amorphous In-Ga-Zn oxide (In:Ga:Zn = 5:1:6), O atom (bonded to 1 In and 3 Zn; 3.81 Å from the defect) at an O vacancy (charge +2; the missing O was bonded to 1 In, 1 Ga and 2 Zn; nearest metals Zn at 1.9 Å, Zn at 2.2 Å, Ga at 2.4 Å, In at 2.6 Å and Zn at 3.1 Å)
functional: DFT-r2SCAN
remark: not checked against measurements; a learned potential made the glass; without the cell's charged background, about 0.2 eV higher per unit of positive charge; with the core hole its sign may differ
O 1s binding energy shift in the initial-state approximation, relative to the O mean in the pristine film: 0.27 eV
change in the atom's initial-state O 1s binding energy on introducing the defect: -0.20 eV

amorphous oxide with a metal composition of In:Ga:Zn = 2:3:1, O atom (bonded to 1 In and 2 Ga; 3.95 Å from the defect) at interstitial H (charge -1; as H on metal; nearest metals In at 1.8 Å, Zn at 1.9 Å, Ga at 2.3 Å, In at 2.6 Å and In at 3.5 Å)
functional: DFT-r2SCAN
remark: not checked against measurements; a learned potential made the glass; usually not the lowest form at this charge; includes a lasting rearrangement of the glass; without the cell's charged background, about 0.2 eV higher per unit of positive charge; with the core hole its sign may differ
O 1s binding energy shift in the initial-state approximation, relative to the O mean in the pristine film: 0.11 eV
change in the atom's initial-state O 1s binding energy on introducing the defect: 0.33 eV

amorphous In-Zn-O with In:Zn = 1:2, O atom (of a hydroxyl; neighbours Zn at 1.97 Å (which has 4 O), Zn at 2.19 Å (5 O); H at 0.976 Å; 0.98 Å from the defect) at interstitial H (charge -1; as a hydroxyl; nearest metals Zn at 2.4 Å, Zn at 2.5 Å, Zn at 2.5 Å, Zn at 2.5 Å and In at 3.1 Å)
functional: DFT-r2SCAN
remark: not checked against measurements; a learned potential made the glass; it may ionize in a larger cell; metals trap two of the electrons, and in HSE06 such forms are almost never as stable as charge +1; includes a lasting rearrangement of the glass; without the cell's charged background, about 0.2 eV higher per unit of positive charge; with the core hole its sign may differ
O 1s binding energy shift in the initial-state approximation, relative to the O mean in the pristine film: -0.05 eV
change in the atom's initial-state O 1s binding energy on introducing the defect: 0.13 eV

amorphous In-Ga-Zn oxide (In:Ga:Zn = 3:2:1), O atom (bonded to 2 In and 1 Ga; to 3 In and 1 Ga without the defect; 3.43 Å from the defect) at an O vacancy holding two H (charge +2; as one H on metal and a hydroxyl; the missing O was bonded to 2 In, 1 Ga and 1 Zn; nearest metals Zn at 1.8 Å, Ga at 1.9 Å, In at 2.8 Å, In at 2.8 Å and In at 3.2 Å)
functional: DFT-r2SCAN
remark: not checked against measurements; a learned potential made the glass; without the cell's charged background, about 0.2 eV higher per unit of positive charge; with the core hole its sign may differ
O 1s binding energy shift in the initial-state approximation, relative to the O mean in the pristine film: 0.08 eV
change in the atom's initial-state O 1s binding energy on introducing the defect: 0.18 eV

amorphous oxide with a metal composition of In:Ga:Zn = 4:1:1, O atom (bonded to 1 In and 2 Ga; to 2 In and 2 Ga without the defect; 2.81 Å from the defect) at an O vacancy (charge +2; the missing O was bonded to 3 In and 1 Ga; nearest metals Ga at 2.3 Å, In at 2.6 Å, In at 2.6 Å, In at 2.6 Å and Zn at 2.7 Å)
functional: DFT-r2SCAN
remark: not checked against measurements; a learned potential made the glass; without the cell's charged background, about 0.2 eV higher per unit of positive charge; with the core hole its sign may differ
O 1s binding energy shift in the initial-state approximation, relative to the O mean in the pristine film: 0.15 eV
change in the atom's initial-state O 1s binding energy on introducing the defect: 0.09 eV

amorphous oxide with a metal composition of In:Ga:Zn = 2:1:3, O atom (bonded to 1 In, 1 Ga and 2 Zn; 2.50 Å from the defect) at an O vacancy with one H 2.6 Å away (charge -1; as H on metal; the missing O was bonded to 3 In and 1 Zn; the metals nearest to the vacant site are In at 1.8 Å, Zn at 2.3 Å, In at 2.3 Å, In at 2.6 Å and Zn at 2.8 Å)
functional: DFT-r2SCAN
remark: not checked against measurements; a learned potential made the glass; it may ionize in a larger cell; metals trap two of the electrons, and in HSE06 such forms are almost never as stable as charge +1; without the cell's charged background, about 0.2 eV higher per unit of positive charge; with the core hole its sign may differ
O 1s binding energy shift in the initial-state approximation, relative to the O mean in the pristine film: 0.70 eV
change in the atom's initial-state O 1s binding energy on introducing the defect: -0.03 eV

amorphous In-Ga-Zn oxide (In:Ga:Zn = 1:1:2), O atom (neighbours Ga at 1.86 Å (which has 4 O), Zn at 2.07 Å (4 O), Zn at 2.19 Å (4 O), In at 2.20 Å (5 O); 2.89 Å from the defect) at an O vacancy (charge 0; the missing O was bonded to 1 In, 1 Ga and 2 Zn; nearest metals Zn at 1.8 Å, In at 1.9 Å, Zn at 1.9 Å, Ga at 2.5 Å and Zn at 3.4 Å)
functional: DFT-r2SCAN
remark: not checked against measurements; a learned potential made the glass; with the core hole its sign may differ
O 1s binding energy shift in the initial-state approximation, relative to the O mean in the pristine film: 0.96 eV
change in the atom's initial-state O 1s binding energy on introducing the defect: 0.23 eV

amorphous In-Zn-O with In:Zn = 2:1, O atom (bonded to 3 In and 1 Zn; 2.95 Å from the defect) at an O vacancy with one H 2.7 Å away (charge -1; as H on metal; the missing O was bonded to 3 In and 1 Zn; the metals nearest to the vacant site are In at 1.5 Å, In at 2.1 Å, Zn at 2.2 Å, In at 2.4 Å and In at 3.7 Å)
functional: DFT-r2SCAN
remark: not checked against measurements; a learned potential made the glass; it may ionize in a larger cell; metals trap two of the electrons, and in HSE06 such forms are almost never as stable as charge +1; without the cell's charged background, about 0.2 eV higher per unit of positive charge; with the core hole its sign may differ
O 1s binding energy shift in the initial-state approximation, relative to the O mean in the pristine film: -0.13 eV
change in the atom's initial-state O 1s binding energy on introducing the defect: -0.10 eV

amorphous oxide with a metal composition of In:Ga:Zn = 1:4:1, O atom (of a hydroxyl; neighbours Zn at 2.01 Å (which has 4 O), In at 2.27 Å (5 O), In at 2.62 Å (7 O); H at 0.970 Å; 0.97 Å from the defect) at interstitial H (charge +1; as a hydroxyl; nearest metals Zn at 2.4 Å, In at 2.7 Å, In at 2.8 Å, Zn at 2.9 Å and Ga at 3.2 Å)
functional: DFT-r2SCAN
remark: not checked against measurements; a learned potential made the glass; without the cell's charged background, about 0.2 eV higher per unit of positive charge; with the core hole its sign may differ
O 1s binding energy shift in the initial-state approximation, relative to the O mean in the pristine film: 1.32 eV
change in the atom's initial-state O 1s binding energy on introducing the defect: 1.72 eV

amorphous In-Ga-O with In:Ga = 2:1, O atom (bonded to 3 In and 1 Ga; to 2 In and 1 Ga without the defect; 2.97 Å from the defect) at interstitial H (charge -1; as H on metal; nearest metals In at 1.9 Å, In at 1.9 Å, Ga at 2.6 Å, In at 3.2 Å and Ga at 3.3 Å)
functional: DFT-r2SCAN
remark: not checked against measurements; a learned potential made the glass; usually not the lowest form at this charge; includes a lasting rearrangement of the glass; without the cell's charged background, about 0.2 eV higher per unit of positive charge; with the core hole its sign may differ
O 1s binding energy shift in the initial-state approximation, relative to the O mean in the pristine film: -0.16 eV
change in the atom's initial-state O 1s binding energy on introducing the defect: 0.40 eV

amorphous Ga-Zn-O with Ga:Zn = 1:1, O atom (bonded to 2 Ga and 1 Zn; 3.28 Å from the defect) at an O vacancy (charge +2; the missing O was bonded to 2 Ga and 1 Zn; nearest metals Zn at 2.5 Å, Ga at 2.9 Å, Ga at 2.9 Å, Zn at 2.9 Å and Ga at 3.1 Å)
functional: DFT-r2SCAN
remark: not checked against measurements; a learned potential made the glass; includes a lasting rearrangement of the glass; without the cell's charged background, about 0.2 eV higher per unit of positive charge; with the core hole its sign may differ
O 1s binding energy shift in the initial-state approximation, relative to the O mean in the pristine film: 0.49 eV
change in the atom's initial-state O 1s binding energy on introducing the defect: -0.05 eV

amorphous Ga2O3, O atom (bonded to 3 Ga; 2.71 Å from the defect) at an O vacancy with one H 3.0 Å away (charge -1; as H on metal; the missing O was bonded to 3 Ga; the metals nearest to the vacant site are Ga at 1.0 Å, Ga at 1.8 Å, Ga at 2.5 Å, Ga at 3.0 Å and Ga at 3.2 Å)
functional: DFT-r2SCAN
remark: not checked against measurements; a learned potential made the glass; metals trap two of the electrons; includes a lasting rearrangement of the glass; without the cell's charged background, about 0.2 eV higher per unit of positive charge; with the core hole its sign may differ
O 1s binding energy shift in the initial-state approximation, relative to the O mean in the pristine film: 0.41 eV
change in the atom's initial-state O 1s binding energy on introducing the defect: -0.39 eV